First-principles data

- Ni4PdPt in F-43m, #216, V(Ni)[0], 24-atom cell: r2SCAN (remark: doubtful) density of electronic states g(E) within roughly 0.4 eV on either side of the Fermi level 1.109 states/eV per atom, net magnetic moment of the simulation cell (spin only) 14.22 μB
- IrV2C in P63/mmc, #194: r2SCAN density of electronic states g(E) within roughly 0.4 eV on either side of the Fermi level 0.571 states/eV per atom
- Re2Mo3S10 in Cm, #8, V(Mo)[0] (site 2 of 3), 30-atom cell: rev-vdW-DF2 (remark: doubtful: the average over energy may be far from the value at the Fermi level itself, and can even change the other way) density of electronic states g(E) within roughly 0.4 eV on either side of the Fermi level 0.195 states/eV per atom
- VTi4Ge3 in C2/c, #15, W(V), 1 in 4: r2SCAN+rVV10 density of electronic states g(E) within roughly 0.4 eV on either side of the Fermi level 0.744 states/eV per atom
- Fe2LuSi2 in I4/mmm, #139, (100) surface plane, 3.9 Å film: PET-OMat-S (machine-learned potential) surface energy γ 1.97 J m-2
- Pb3Mg2S3Se2 in Cm, #8, V(Pb)[0] (site 2 of 3), 30-atom cell, from the pure elements: HSE06 (remark: doubtful: it includes the strain energy of another functional's geometry) formation energy 2.49 eV
- NbTaZr2Te8 in P-3m1, #164, Sb(Te) (site 1 of 4), 1 in 24: TASK density of electronic states g(E) within roughly 0.4 eV on either side of the Fermi level 0.407 states/eV per atom
- NiPdFeMn in P3m1, #156, (11-20) surface plane, 5.1 Å film: PBEsol surface energy γ 2.24 J m-2
- Cu2ZrSi2 in I4/mmm, #139, (100) surface plane, 7.4 Å film: HSE06 calculated VBM–CBM gap 0.00 eV
- GeSi7 in P1, #1: HSE06 calculated widest DOS gap near the Fermi level E_F 1.132 eV, calculated energy gap between occupied and unoccupied states 1.132 eV
- BaHfS3 in R-3c, (10-10) surface, 6.1 Å film: r2SCAN+SOC (remark: doubtful: it includes the strain energy of another functional's geometry) surface energy γ 0.69 J m-2
- Ba5Ca in P4/mmm, neutral Ca interstitial, 24-atom cell, Ca-rich: rev-vdW-DF2 formation energy 1.44 eV
- Pd12NbSc3 in P4/mmm, #123, Pd(Sc)[0] (site 1 of 2), 32-atom cell, from the pure elements: PET-OMat-S (machine-learned potential) formation energy 3.27 eV
- BiCaBa in P4/nmm, #129: r2SCAN+rVV10 density of electronic states g(E) within roughly 0.4 eV on either side of the Fermi level 1.131 states/eV per atom
- Sc2InN3 in Pmmn, (010) surface, 4.5 Å film: WC conduction band minimum below the vacuum level 2.51 eV
- Hf15Te10Br2 in Cm, close pair: PET-OMat-S (machine-learned potential) E(pair) − E(isolated defects) -0.035 eV